Compound, Symmetry, Functional, Remark, Formation enthalpy [eV/atom]
NbPb2CGe2, I-4m2, SevenNet-0 (machine-learned potential), -, 0.84
La₂RhAu, #160, LDA+SOC, -, -0.65
LaPt₄Pd, #216, revTPSS, -, -0.62
PdNiCuGa, #119, TPSS, -, -0.38
Co₂In₃, #164, PET-OMat-S (machine-learned potential), -, 0.06
Ta₂Ru, #139, r2SCAN, -, -0.33
V₃Al, #123, AM05, -, -0.16
Pt4Pd5Au3, Cm, PBEsol, -, -0.03
LaPt₃Al₂, #191, PET-OMat-S (machine-learned potential), -, -1.11
ZrSi₂C₃, #25, PET-OMAD-S (machine-learned potential), -, -0.02
Pd3Te2, R32, PET-OMat-S (machine-learned potential), -, -0.40
Au2B, Pnnm, r2SCAN-L, -, 0.53
ScGa4N5, I4/m, RPA@r2SCAN, -, -0.53
BaCuSn, P4/nmm, LDA, -, -0.40
MgZr₂Cu, #99, WC, -, -0.08
CoB, Cmcm, TM, doubtful: it includes the strain energy of another functional's geometry, -0.44
TiSTe, #12, r2SCAN, doubtful: it includes the strain energy of another functional's geometry, -1.17
LuCuO₂, #194, SevenNet-l3i5 (machine-learned potential), -, -2.46
CsGaCdBr6, P312, HSE06, -, -1.21
MoFeCoSi, #216, BEEF-vdW, -, -0.16
ordered Ge₀.₄₃₇₅Sn₀.₅₆₂₅, #156, N12, -, 0.06
ordered Sn₀.₅Ge₀.₅N, #122, PBEsol, -, 0.24
V₆CoPd, #200, SevenNet-0 (machine-learned potential), -, -0.15
C₄S₆, #14, rVV10, -, 0.17